Calculations on La3IrSn (Pnma) with r2SCAN yield a density of 7.79 g/cm³, an energy above competing phases of -15 meV/atom, a cohesive energy of 5.29 eV/atom and a states at Fermi level of 0.68 per eV per atom. Calculations on trigonal magnesium gallium sulfide (Mg₂Ga₂S₅) (P3̄m1) with r²SCAN+rVV10 yield a density of 3.22 g/cm³, an energy above competing phases of 8 meV/atom and a cohesive energy of 4.00 eV/atom. As measured, GdS2 (phase not stated) has a density of 5.98 g/cm³ (x-ray). Calculations on GdS2 (P21/c) with r²SCAN+rVV10 yield a density of 5.99 g/cm³, an energy above competing phases of 1 meV/atom and a cohesive energy of 5.51 eV/atom. Calculations on tetragonal titanium tungsten silicide (TiW₂Si₆) (I4/mmm) with r2SCAN yield a density of 7.94 g/cm³, an energy above competing phases of 53 meV/atom, a cohesive energy of 5.74 eV/atom and a states at Fermi level of 0.22 per eV per atom. Calculations on cubic Sr-Pd compound SrPd (Pm3̄m) with r²SCAN+rVV10 yield a density of 6.47 g/cm³, a cohesive energy of 3.70 eV/atom and a states at Fermi level of 0.313 per eV per atom. With HSE06, we obtain for tetragonal copper gallium sulfide (Cu₃GaS₄) (I4̄2m) a density of 4.40 g/cm³ and an energy above competing phases of 85 meV/atom. With r2SCAN, we obtain for rhombohedral Y-Nb-Ni-Sn compound YNbNi₂Sn₂ (R3m) a density of 7.63 g/cm³, an energy above competing phases of -64 meV/atom and a cohesive energy of 4.96 eV/atom. Calculations on Gd7Pt2Te2 (Imm2) with r2SCAN yield a density of 9.30 g/cm³, an energy above competing phases of 6 meV/atom, a cohesive energy of 5.10 eV/atom and a states at Fermi level of 0.61 per eV per atom. Calculations on monoclinic SrLaMnSbO₆ (Pc) with r²SCAN+U yield a density of 6.25 g/cm³ and an energy above competing phases of -23 meV/atom. With r²SCAN+U, we obtain for orthorhombic dysprosium manganite a density of 7.79 g/cm³ and an energy above competing phases of -31 meV/atom. Calculations on Ag4Mn3O8 (R32) with r²SCAN+U yield a density of 6.81 g/cm³ and an energy above competing phases of -31 meV/atom. Calculations on SrV3O7 (Pmmn) with r2SCAN yield a density of 3.93 g/cm³, an energy above competing phases of 19 meV/atom and a cohesive energy of 6.08 eV/atom. Experimentally, YN (Fm-3m) has a density of 5.89 g/cm³ (X-ray density) and a cohesive energy of 1197 kJ/mol (heats of formation). With r2SCAN, we obtain for rocksalt yttrium(III) nitride a density of 5.83 g/cm³, an energy above competing phases of -334 meV/atom and a cohesive energy of 6.41 eV/atom. Calculations on eta-carbide-type Ti₄Cu₂O with r2SCAN yield a density of 6.02 g/cm³, an energy above competing phases of -38 meV/atom, a cohesive energy of 5.15 eV/atom and a states at Fermi level of 0.56 per eV per atom. Experimentally, Mo2BC (Cmcm) has a density of 8.74 g/cm³ (from unit cell). Calculations on orthorhombic molybdenum boron carbide (Mo₂BC) (Cmcm) with r2SCAN yield a density of 8.59 g/cm³, an energy above competing phases of 62 meV/atom and a states at Fermi level of 0.36 per eV per atom. Calculations on Sr4Pd5ZnP6 (C2/m) with r2SCAN yield a density of 6.11 g/cm³, an energy above competing phases of 44 meV/atom, a cohesive energy of 4.04 eV/atom and a states at Fermi level of 0.28 per eV per atom. Calculations on calcite-type chromium orthoborate with r²SCAN+U yield a density of 4.24 g/cm³ and an energy above competing phases of -46 meV/atom. Calculations on natisite-type lithium vanadyl silicate with r²SCAN+U yield a density of 3.21 g/cm³ and an energy above competing phases of -5 meV/atom. Calculations on monoclinic mercuric molybdate (HgMoO₄) (C2/c) with r²SCAN+rVV10 yield a density of 7.44 g/cm³, an energy above competing phases of -68 meV/atom and a cohesive energy of 4.64 eV/atom. With r2SCAN, we obtain for tetragonal barium ruthenium oxide (Ba₃Ru₂O₇) (I4/mmm) a density of 6.99 g/cm³, an energy above competing phases of 10 meV/atom, a cohesive energy of 5.41 eV/atom and a states at Fermi level of 0.17 per eV per atom. Calculations on hexagonal Pr-Tb compound PrTb₃ (P6₃/mmc) with r2SCAN yield a density of 7.54 g/cm³ and a states at Fermi level of 1.20 per eV per atom. Calculations on monoclinic Zr₂Se₃S₃ (Pm) with r²SCAN+rVV10 yield a density of 4.67 g/cm³, an energy above competing phases of 50 meV/atom and a cohesive energy of 4.97 eV/atom. With r2SCAN, we obtain for Zr4Cd2O (C2/m) a density of 7.40 g/cm³, an energy above competing phases of 53 meV/atom, a cohesive energy of 4.84 eV/atom and a states at Fermi level of 0.79 per eV per atom. Calculations on sulvanite-type copper tantalum telluride with r2SCAN yield a density of 6.91 g/cm³, an energy above competing phases of -91 meV/atom and a cohesive energy of 3.92 eV/atom.